HSE06 + one-dimensional multiphonon theory run on monoclinic HfO2, C_O center, 3-fold Hf-coordinated O site, mean distance 2.08 Å, total magnetic moment 1 μB for q = +3 and 0 μB for q = +2 (remark: it has rearranged away from the named sites; one charge is never the lowest (negative U); the spin is unsure; other routes probably dominate; such values missed their lab check badly, and real capture can be far faster) finished: electron-capture cross section of the +3 charge state at 300 K, direct multiphonon process = 9.1e-20 cm², electron-capture cross section of the +3 charge state at 150 K, direct multiphonon process = 2.5e-20 cm², electron-capture cross section of the +3 charge state at 450 K, direct multiphonon process = 5.2e-19 cm², electron capture coefficient Cn at 300 K by direct multiphonon capture, initial charge state +3 = 8.6e-13 cm³/s, apparent activation energy for thermally activated electron capture, from σn(T) near 300 K, capture at charge +3 = 0.09 eV
HSE06 + one-dimensional multiphonon theory run on 4H-SiC (space group P63mc), interstitial Rh, net spin 1 μB at charge 0 and 0 μB at charge -1 (remark: the carrier changes its orbital on the way; from an extrapolated curve; other routes probably dominate; depends on where the coupling is taken; such values missed their lab check badly, and real capture can be far faster) finished: σp (direct multiphonon, 300 K, q = -1) = 2e-17 cm², σp (direct multiphonon, 150 K, q = -1) = 2.1e-17 cm², σp (direct multiphonon, 450 K, q = -1) = 2.9e-17 cm², hole capture coefficient Cp at 300 K by direct multiphonon capture, initial charge state -1 = 1.9e-10 cm³/s, activation energy of the hole capture cross section near 300 K for charge state -1 = 0.01 eV
DD-r2SCAN + one-dimensional multiphonon theory with HSE06 coupling run on beta-Si3N4 (space group No. 176), (Si_N–V_N) defect complex, 3-fold Si-coordinated N site (mean distance 1.73 Å) and 3-fold Si-coordinated N site (mean distance 1.74 Å), total magnetic moment 1 μB for q = +1 and 0 μB for q = 0, metastable configuration for q = 0 (remark: from an extrapolated curve; such values missed their lab check badly, and real capture can be far faster) finished: σp (direct multiphonon, 300 K, q = 0) = 2.7e-20 cm²
HISS + one-dimensional multiphonon theory with HSE06 coupling run on c-Si, (S_Si–Ni_i) defect complex, M_tot = 0 μ_B at q = +2, M_tot = 1 μ_B at q = +1 (remark: other routes probably dominate; such values missed their lab check badly, and real capture can be far faster) finished: σp (direct multiphonon, 300 K, q = +1) = 2.6e-17 cm²
r2SCAN + one-dimensional multiphonon theory with HSE06 coupling run on wurtzite GaN (space group No. 186), Na_Ga center, M_tot = 3 μ_B at q = +1, M_tot = 2 μ_B at q = 0 (remark: the spin is unsure; such values missed their lab check badly, and real capture can be far faster) finished: σp (direct multiphonon, 300 K, q = 0) = 1.6e-15 cm²